WC run on LiNa5S6 (Amm2) finished: electron effective mass = 0.33 m_e
GLLB-SC run on Li3Te4TaO12 (P1), -2.25% biaxial strain in the (001) plane, other dimensions held finished: electron effective mass = 1.20 m_e
PBE+D4 run on cubic AlLaO3 (Pm-3m) finished: electron effective mass = 0.56 m_e
PBEsol+D3(BJ) run on ordered AlSe0.5S0.5 (R3m) finished: electron effective mass = 0.42 m_e
LDA run on ordered Sn0.75Ge0.25O2 (C2/m), +1.5% biaxial strain in the (010) plane finished: electron effective mass = 0.16 m_e
optB88-vdW run on HfGeSi4N8 (R3m), -3% biaxial strain in the (10-10) plane finished: electron effective mass = 0.38 m_e
PBE run on olivine MnLiPO4, -1.2% biaxial strain in the (001) plane (remark: doubtful) finished: electron effective mass = 4.91 m_e
r2SCAN run on Ag3SBr (R3) finished: electron effective mass = 0.22 m_e
PBEsol run on NbNaO3 (Amm2), -3% uniaxial strain along [010], other dimensions held finished: electron effective mass = 0.45 m_e
PBE+D3(BJ) run on cubic BaCl2 (Fm-3m), +1% uniaxial strain along [001] finished: electron effective mass = 0.35 m_e
PBEsol run on Cd5ZnS6 (R3) finished: electron effective mass = 0.13 m_e
GFN1-xTB (tight binding) run on ordered WS1.75Te0.25 (Cm), +0.8% uniaxial strain along [100] finished: electron effective mass = 0.85 m_e